Computed values

Formula	Symmetry	Case	Method	Remark	Defect formation energy [eV]
BaAg₁₀Zn₂	P1̄, triclinic	neutral v_{Zn} defect, pure-element reservoirs, 26-atom supercell	rev-vdW-DF2	doubtful: it includes the strain energy of another functional's geometry	0.93